{"formula": "LiCrP₂S₆", "sg": "#13", "xc": "DFT-PBE", "calculated band gap [eV]": 1.67}